{"compound": "triclinic O8V2W", "space_group": "P1", "system": "Cm ordered phase, 50% dissimilar pairs", "method": "PBEsol+U", "remark": "doubtful: it includes the strain energy of another functional's geometry", "total energy minus that of the Cm configuration in which 20% of pairs are unlike [meV/atom]": 38.06}